Computed values

Task: estimate the DD-PBE0 on HSE06 geometries result for Au on Ga's site in wurtzite GaN in P63mc (charge 0, spin 1, about Cs symmetry, nucleus: Ga with 4 N at 1.93 to 1.96 Å, 3.12 Å from the atom with the most spin, mean of 2 alike) (remark: the ground state is unsure).
Answer: CQ(⁶⁹Ga) 6.01 MHz and Voronoi spin population of the atom 0.005 electrons

Task: estimate the DD-RSH-CAM result for a B-for-Te substitution (B_Te) in rhombohedral Bi3SbTe6 in R-3m (an ordered alloy, on the 3a site with 6 Bi neighbours at a mean 3.26 Å).
Answer: B–Te nearest-neighbour bond length for charge +5 2.28 Å, off-centre displacement of the B atom at charge +5 5.04 Å, B–Te nearest-neighbour bond length for charge +1 2.30 Å, off-centre displacement of the B atom at charge +1 5.11 Å, B–Bi nearest-neighbour bond length for charge -3 2.70 Å and off-centre displacement of the B atom at charge -3 0.00 Å

Task: estimate the LAK on r2SCAN geometries result for an O atom (bonded to 1 In and 3 Ga at 1.87 to 2.28 Å) in non-crystalline In-Ga oxide of metal composition In:Ga = 1:5 (defect-free, quenched sample 7) (remark: such values missed their lab check; a learned potential made the glass).
Answer: ¹⁷O quadrupole coupling C_Q (eQV_zz/h) -3.80 MHz

Q: What does DFT-r2SCAN give for an O atom (bonded to 1 In and 2 Ga; 3.09 Å from the defect) at an O vacancy with two H 3.5 and 4.1 Å away (charge 0; as two H on metals; the missing O was bonded to 1 In and 2 Ga; the metals nearest to the vacant site are Ga at 2.0 Å, In at 2.0 Å, Ga at 2.3 Å, In at 3.0 Å and In at 3.5 Å) in non-crystalline In-Ga oxide of metal composition In:Ga = 1:2 (remark: such values missed their lab check; a learned potential made the glass)?
A: The ¹⁷O quadrupole coupling C_Q (eQV_zz/h) is 5.08 MHz and the asymmetry parameter η of the electric field gradient tensor is 0.42.